HSE06-D3(BJ)//r²SCAN+rVV10 predicts that the etch step (*Si)2(*SiH)GeF + HF(g) + H2O(g) → (*Si)(*SiH)GeF2 + *SiH + H2O(g) (HF breaking the Ge-Si back bond, with H2O as the proton's relay; Ge in place of the reacting Si atom) on Si(100)-(2×1), with one H on each dimer atom (1.18 nm² cell) (remark: not checked against measurements) has a total co-adsorption energy of the two molecules in the initial state, negative for binding of -0.95 eV, an energy of reaction between the separated reactants and the separated products of 0.17 eV, an energy of reaction from the isolated reactants to the adsorbed products, without desorption of -0.25 eV and an energy of the desorbed gaseous product relative to its adsorbed state of 0.42 eV.